Calculated properties

r²SCAN (on a learned potential's structures, which DFT didn't relax again where its forces were small, with any size correction from that potential's own relaxations) gives Ti$_3$La$_4$O$_{12}$ (space group R-3) a copper interstitial migration energy along the most favorable pathway of 1.41 eV. r²SCAN (on a learned potential's structures, which DFT didn't relax again where its forces were small, with any size correction from that potential's own relaxations) predicts that BaLu2O4 (space group Pnma) has a copper interstitial migration energy along the most favorable pathway of 0.84 eV. r²SCAN+U (on a learned potential's structures, which DFT didn't relax again where its forces were small, with any size correction from that potential's own relaxations) predicts that clinopyroxene CoCaSi$_2$O$_6$ has a copper interstitial migration energy along the most favorable pathway of 0.314 eV. r²SCAN (on a learned potential's structures, which DFT didn't relax again where its forces were small, with any size correction from that potential's own relaxations) gives Y$_{13}$Gd$_3$O$_{24}$ (space group P1) (remark: here with no correction for the supercell's size) a copper interstitial migration energy along the most favorable pathway of 0.954 eV. r²SCAN (on a learned potential's structures, which DFT didn't relax again where its forces were small, with any size correction from that potential's own relaxations) gives Ta$_4$SrRaN$_8$ (space group P-31m) a copper interstitial migration energy along the most favorable pathway of 0.776 eV. r²SCAN (on a learned potential's structures, which DFT didn't relax again where its forces were small, with any size correction from that potential's own relaxations) gives Ba2ZnO3 (space group C2/c) a copper interstitial migration energy along the most favorable pathway of 0.933 eV. r²SCAN (on a learned potential's structures, which DFT didn't relax again where its forces were small, with any size correction from that potential's own relaxations) gives Mg$_2$Ge$_3$O$_8$ (space group C2/m) a copper interstitial migration energy along the most favorable pathway of 0.105 eV. r²SCAN (on a learned potential's structures, which DFT didn't relax again where its forces were small, with any size correction from that potential's own relaxations) predicts that thulium aluminum garnet (Al$_5$Tm$_3$O$_{12}$) has a copper interstitial migration energy along the most favorable pathway of 0.531 eV. r²SCAN (on a learned potential's structures, which DFT didn't relax again where its forces were small, with any size correction from that potential's own relaxations) gives Bi$_2$Se$_3$O$_{10}$ (space group C2/c) a copper interstitial migration energy along the most favorable pathway of 0.261 eV. r²SCAN (on a learned potential's structures, which DFT didn't relax again where its forces were small, with any size correction from that potential's own relaxations) gives Ba3In2O6 (space group I4/mmm) a copper interstitial migration energy along the most favorable pathway of 0.298 eV. r²SCAN+U (on a learned potential's structures, which DFT didn't relax again where its forces were small, with any size correction from that potential's own relaxations) predicts that magnesite (MgCO3) (space group R-3c) has a copper interstitial migration energy along the most favorable pathway of 0.753 eV. r²SCAN (on a learned potential's structures, which DFT didn't relax again where its forces were small, with any size correction from that potential's own relaxations) predicts that VMgLiO$_4$ (space group Cmcm) (ion: Cu, by: interstitial, directions: 1) has a copper interstitial migration energy along the most favorable pathway of 0.623 eV. r²SCAN (on a learned potential's structures, which DFT didn't relax again where its forces were small, with any size correction from that potential's own relaxations) gives CaSc2O4 (space group Pnma) a copper interstitial migration energy along the most favorable pathway of 0.128 eV. r²SCAN (on a learned potential's structures, which DFT didn't relax again where its forces were small, with any size correction from that potential's own relaxations) predicts that NaInSi2O6 (space group C2/c) has a copper interstitial migration energy along the most favorable pathway of 0.917 eV. r²SCAN (on a learned potential's structures, which DFT didn't relax again where its forces were small, with any size correction from that potential's own relaxations) gives YLa$_3$O$_6$ (space group Ia-3) (ion: Cu, by: interstitial, directions: 1) a copper interstitial migration energy along the most favorable pathway of 1.401 eV. r²SCAN (on a learned potential's structures, which DFT didn't relax again where its forces were small, with any size correction from that potential's own relaxations) gives BaW2O6 (space group C2/m) (ion: Cu, by: interstitial, directions: 1) (remark: here with no correction for the supercell's size) a copper interstitial migration energy along the most favorable pathway of 0.372 eV.